Calculated properties

[SRH generation in a device model with HSE06 levels and capture coefficients] Ba–O in 400 nm of Ga18In18N36, doped to 1e17 cm⁻³: log10(J_dark) = -14.9 A/cm²
[drift-diffusion with capture rates from HSE06-corrected PBE levels and PBE couplings] Te–Sn in 15 µm of silicon, doped to 1e16 cm⁻³: log10(J_dark) = -19.8 A/cm²